First-principles data

Compound; Case; Theory; Remark; Mean initial-state Pt 4f binding energy shift relative to the electrode-interior average [eV]; Lowest Pt 4f binding energy shift in the initial-state approximation, relative to the average binding energy in the electrode interior [eV]; Maximum initial-state ΔEB(Pt 4f) relative to the mean EB inside the electrode [eV]
a-Al2O3 between platinum (111) contacts; model's 11 Pt atoms bonded to nine Pt in the electrode in a stack; PBEsol on r²SCAN geometries; "atoms' shifts narrowly missed their lab check; one small model of the interface"; -0.39; -0.57; -0.29